{"formula": "a Si vacancy near the interface of SiO2 on the polar faces of 4H-SiC (model 4)", "case": "3.8 Å into the 4H-SiC from interface 2, the C face, (000-1), of 4H-SiC against SiO2, at a site bonded to 4 C", "xc": "HISS", "remark": "one site in one model; one charge is only metastable; the same calculation in HSE06 missed its lab check", "thermodynamic charge-state transition energy (-3/-4) measured from the valence band top of 4H-SiC [eV]": 3.72}